Simulation summary

formula	symmetry	system	method	lowest q = 0 optical phonon frequency ν_opt (minus sign if imaginary) [cm⁻¹]
Zn2Ge2Bi3As	C2	-	PET-OMAD-S (machine-learned potential)	30.55
Ti4Bi2O11	C2/m	+1% uniaxial strain along [010]	PBEsol	-39.03